Calculated properties

With HSE, we obtain for a Si vacancy near the heterointerface of Si0.5Ge0.5 coherently grown on Si(001) (4.9 Å into the Si0.5Ge0.5 from interface 1, at a site bonded to 2 Ge + 2 Si) (remark: one site in one model; this method missed its lab check) a vertical charge transition level above the Si0.5Ge0.5 VBM (charge 0 → -1) of 0.49 eV, an ionic relaxation energy in charge state -1 after a vertical transition from charge state 0 of 0.14 eV, a vertical charge transition level above the Si0.5Ge0.5 VBM (charge -1 → 0) of 0.23 eV, an ionic relaxation energy in charge state 0 after a vertical transition from charge state -1 of 0.13 eV and a mass-weighted atomic displacement on charge capture or emission, ΔQ (0/-1) of 2.9 amu^½ Å.